| Crystal | Symmetry | System | Theory | Remark | Result | experimental value |
|---|---|---|---|---|---|---|
| CrSe$_4$Ta$_3$Te$_4$ | - | 2D sheet | DFT (r2SCAN) | not the ground state | DOS near E$_F$ (about ±0.4 eV) 0.394 states/eV per atom; electron spin polarization in an energy window around E$_F$ 11.91 %; maximum site-projected spin moment 2.632 Bohr magnetons | - |
| B12GeC2 | Cm | - | MACE-MPA-0 (machine-learned potential) | - | average volume per atom 8.0 Å³ per atom | - |
| C$_8$Hf$_7$Zr | P4/mmm, #123 | S replacing C (S$_{\mathrm{C}}$) (site 1 of 4), dopant: S, 12.5% | DFT (LDA) | - | DOS near E$_F$ (about ±0.4 eV) 0.198 states/eV per atom | - |
| fcc Ag | - | (111) slab, t$_{film}$ = 4.8 Å | revPBE | - | DOS near E$_F$ (about ±0.2 eV) 0.291 states/eV per atom | - |
| half-Heusler DyNiSb | - | - | LDA+U | - | DOS near E$_F$ (about ±0.2 eV) 2.442 states/eV per atom; ⟨v$_F$⟩ 0.294 10⁵ m/s; electron spin polarization in an energy window around E$_F$ -98.08 %; maximum site-projected spin moment 4.896 Bohr magnetons | - |
| AlIn$_2$Sb$_3$ | P3m1, #156 | Mg replacing In (Mg$_{\mathrm{In}}$) (site 4 of 4), substituted fraction x = 1/12 | DFT (PBE) | doubtful: it includes the strain energy of another functional's geometry | substitution energy -0.10 eV | - |
| B2PN | P4/mmm | - | DFT (r2SCAN) | doubtful: it includes the strain energy of another functional's geometry | ΔH$_{mix}$ relative to BP (Fm$\bar{3}$m) and BN (Fm$\bar{3}$m) 526.8 meV per atom | - |
| hexagonal GaInO$_3$ | - | (10$\bar{1}$0) slab, t$_{film}$ = 8.6 Å | DFT (PBEsol) | - | theoretical smallest direct gap 1.159 eV | bulk GaInO3 (β-Ga2O3 type, C2/m): band gap = 3.3 eV (approximate) |
| AuPbY | F$\bar{4}$3m, #216 | (110) slab, t$_{film}$ = 7.1 Å | DFT (PBEsol) | - | work function 4.10 eV | - |
| GeSi$_2$ | P3m1, #156 | neutral Si antisite on the Ge site (Si$_{\mathrm{Ge}}$) (site 2 of 4), 48-atom host supercell, Ge-rich regime | PET-MAD-S 1.6 (machine-learned potential) | - | energy of formation -0.02 eV | - |
| O$_4$TaY | P2$_1$, #4 | (100) slab, t$_{film}$ = 5.1 Å | DFT (r2SCAN) | - | electron affinity (EA) 3.49 eV | - |
| C$_2$GeSi | I$\bar{4}$2d, #122 | (110) slab, slab thickness 9.5 Å, H-passivated | HSE06@PBE | - | theoretical smallest direct gap 3.089 eV | - |